DFT results

HfO2 (polar orthorhombic Pca2₁) doped with Ho on 12.5% of the cation sublattice and charge-balanced by vacancies on 3.12% of O sites, zero stress, single Hf28Ho4O62 SQS, homogeneous polarization switching via Pbcm, O ions crossing the cation planes; LDA (remark: the same calculation in r2SCAN+rVV10 missed its lab check; real films switch at far lower fields); intrinsic coercive field for forward switching, from the steepest slope of the energy path 23.6 MV/cm; ideal coercive field from the steepest point of the switching energy profile, backward 29.8 MV/cm
cation–anion codoped Pca2₁ Hf0.5Zr0.5O2 (La on 6.25% of cation sites, Cl on 3.12% of anion sites), zero stress, single Hf15Zr15La2O62Cl2 SQS, homogeneous polarization switching via Pbcm, O ions crossing the cation planes; LDA (remark: the same calculation in r2SCAN+rVV10 missed its lab check; real films switch at far lower fields); intrinsic coercive field for forward switching, from the steepest slope of the energy path 14.8 MV/cm; ideal coercive field from the steepest point of the switching energy profile, backward 13.6 MV/cm
polar orthorhombic (Pca21) Hf0.5Zr0.5O2 with La on 12.5% of the cation sites and Mo on 6.25% of the cation sites, zero stress, single Hf13Zr13La4Mo2O64 SQS, homogeneous polarization switching via Pbcm, O ions crossing the cation planes; LDA (remark: the same calculation in r2SCAN+rVV10 missed its lab check; real films switch at far lower fields); intrinsic coercive field for forward switching, from the steepest slope of the energy path 17.1 MV/cm; ideal coercive field from the steepest point of the switching energy profile, backward 19.9 MV/cm
polar orthorhombic (Pca21) HfO2 with Al on 6.25% of the cation sites and Nb on 6.25% of the cation sites, (001) film, -2% biaxial strain, Hf28Al2Nb2O64 SQS cell, homogeneous polarization switching via the tetragonal phase; LDA (remark: the same calculation in r2SCAN+rVV10 missed its lab check; the tetragonal structure is distorted; real films switch at far lower fields); intrinsic coercive field for forward switching, from the steepest slope of the energy path 16.0 MV/cm; ideal coercive field from the steepest point of the switching energy profile, backward 21.8 MV/cm